DFT results

ωB97X-D3(BJ) predicts that gaseous Mn(OH)(Me-amd)⁺ (quintet, cation of: (N,N'-dimethylacetamidinato)(hydroxo)manganese) has a Mn–O distance of 1.731 Å, a minimum center–ligand bond length r(Mn–N) of 1.881 Å, a maximum Mn–N distance (central atom to ligand) of 1.939 Å, a ∠N–Mn–N of 69 deg, a minimum bond angle θ(N–Mn–O) of 125 deg and a ∠(N–Mn–O)_max of 165 deg.